HSE06 hybrid DFT predicts that a (100) film of Mn2Hg5 (about 10 Å thick, with Cd for the outermost Hg) has a computed band gap E_g of 0.00 eV.
GGA-PBEsol predicts that a (11-20)-oriented NiSnSb2 surface (P3m1) (6.1-Å-thick slab) has an E_vac − E_F of 4.52 eV.
GGA-PBEsol gives Rb2KAg3C6 (C2/m) a polycrystalline P-wave velocity of 3.908 km/s, a shear sound speed (polycrystalline) of 2.114 km/s and a Debye characteristic temperature from elastic data of 240.1 K.
HSE06 hybrid DFT predicts that a (11-20)-oriented BaGa5 surface (P6/mmm) (9.1-Å-thick slab) (remark: doubtful) has a DOS near E_F (about ±0.2 eV) of 0.368 states/eV per atom.
GGA-PBEsol predicts that a (100)-oriented Hf3RhCo2 surface (Cmmm) (9.0-Å-thick slab) has an E_vac − E_F of 3.96 eV.
Experimentally, undoped ZnGa2Se4 (phase not stated) has a band gap of 2.2 eV (298 K, approximate). DD-PBE0 gives a Cd-for-Zn substitution in zinc gallium selenide (ZnGa2Se4) (P-42m) (dopant: Cd, 16.7%) a computed maximum gap around the Fermi energy of 2.137 eV and a computed highest occupied to lowest unoccupied eigenvalue gap of 2.137 eV.
BEEF-vdW predicts that a neutral Ne interstitial in IrZnIn2 (P63/mmc) (32-atom cell, from the pure elements) (remark: doubtful: it includes the strain energy of another functional's geometry) has a defect formation enthalpy ΔH_f of 2.80 eV.
DFT-LDA gives the (110) surface of MgAgCl3 (P21/m) (13.1 Å film) a computed E_g^dir of 2.562 eV.
HSE06 hybrid DFT gives Ta substituting for V in VP2O7 (C2/c) (1 in 4) a computed highest occupied to lowest unoccupied eigenvalue gap of 0.792 eV, a total spin magnetic moment of the cell of 4 μB and a maximum site-projected spin moment of 1.511 μB.
MVS predicts that a (010)-oriented Sc6IrAg5 surface (Cmmm) (7.1-Å-thick slab) has a DOS near E_F (about ±0.2 eV) of 0.885 states/eV per atom.
DFT-LDA predicts that ordered Hf0.5Ti0.5S2 (C2/m) (remark: doubtful: the gap is so narrow that the bands may be inverted) has an electron effective mass of 0.44 mₑ.
HSE06 hybrid DFT gives a (001)-oriented Ra2GeO4 surface (I4/mmm) (20.0-Å-thick slab) a computed E_g^dir of 3.067 eV.
HSE06+D3(BJ) gives TaCl3Br (Immm) a computed maximum gap around the Fermi energy of 2.132 eV and a computed highest occupied to lowest unoccupied eigenvalue gap of 2.132 eV.
GGA-PBEsol predicts that a neutral Zn vacancy in MgCdZnO3 (P63mc) (48-atom cell) (remark: doubtful: the moment doesn't fit the electron count, so bands are partly filled on this k-mesh) has a total spin magnetic moment of the cell of 0.945 μB and a maximum site-projected spin moment of 0.345 μB.
PET-OMAD-S (machine-learned potential) predicts that Pd2Ag7 (P-62m) has a formation energy of 0.02 eV atom⁻¹.
GGA-PBEsol gives a neutral Li-on-Mn antisite in LiCu3MnS4 (P-43m) (36-atom simulation cell) an average nearest-neighbor outward relaxation at the defect site of 0.124 Å and a largest host-atom relaxation distance of 0.124 Å.